CaRh2Ge2 in I4/mmm, (100) surface, 4.1 Å film
functional: LDA
D(E) averaged from about 0.2 eV below to about 0.2 eV above E$_{F}$: 0.667 states/eV per atom

LaCuO3 in R-3c, Na substituting for Cu, 1 in 8
functional: PBEsol
substitution energy: 0.13 eV

Mg$_{2}$C$_{3}$ in Pnnm, zinc-for-carbon substitution (Zn$_{C}$) (2-fold site), 1 in every 24 substituted
functional: HSE06
calculated maximum gap around the Fermi energy: 1.406 eV
calculated energy of the lowest unoccupied state relative to the highest occupied state: 0.403 eV
total spin magnetic moment of the cell: 2 μB
largest on-site spin moment: 0.203 μB

Ge$_{2}$Si in Pmm2, phosphorus-for-silicon substitution (P$_{Si}$) (site 1 of 4), 1 in every 16 substituted
functional: HSE06
remark: doubtful: it includes the strain energy of another functional's geometry
substitution energy: 0.75 eV